{"compound": "SiO2", "space_group": "P1", "system": "Nb substituting for Si (site 2 of 4), 12.5% Nb", "method": "LDA", "M_tot per cell [μB]": 1}
{"compound": "Sr2GeS4", "space_group": "P21/m", "system": "Lu substituting for Sr (site 2 of 2), 1 in 8", "method": "WC", "M_tot per cell [μB]": 0.994, "highest spin magnetic moment among all atomic sites [μB]": 0.212}
{"compound": "BaMnP2Se8", "space_group": "P-3", "system": "Si substituting for P, 1 in 6", "method": "Hartree-Fock", "M_tot per cell [μB]": 8, "highest spin magnetic moment among all atomic sites [μB]": 4.614}
{"compound": "MgAl2GeN4", "space_group": "Pm, #6", "system": "neutral magnesium antisite on the germanium site, 32 atoms per supercell", "method": "PBEsol+SOC", "M_tot per cell [μB]": 1.999, "highest spin magnetic moment among all atomic sites [μB]": 0.586, "maximum on-site orbital magnetic moment (absolute value) [μB]": 0.002}
{"compound": "germanium(II) oxide (GeO)", "system": "substitutional aluminum impurity at the germanium site in a sheet, 25% Al doping", "method": "r2SCAN", "M_tot per cell [μB]": 1, "highest spin magnetic moment among all atomic sites [μB]": 0.098}
{"compound": "SrTa4O11", "space_group": "P6_322, #182", "system": "substitutional hafnium impurity at the tantalum site (site 2 of 2), on 1 of 8 sublattice sites", "method": "LDA", "M_tot per cell [μB]": 1.001, "highest spin magnetic moment among all atomic sites [μB]": 0.339}
{"compound": "SrCrF4", "space_group": "I4/mcm, #140", "system": "neutral vacant fluorine site, 24 atoms per supercell", "method": "LAK", "M_tot per cell [μB]": 17, "highest spin magnetic moment among all atomic sites [μB]": 4.121}
{"compound": "copper metasilicate (CuSiO3)", "space_group": "Pmma, #51", "system": "substitutional magnesium impurity at the silicon site, 12.5% Mg doping", "method": "rVV10", "remark": "not the ground state", "M_tot per cell [μB]": 6, "highest spin magnetic moment among all atomic sites [μB]": 0.624}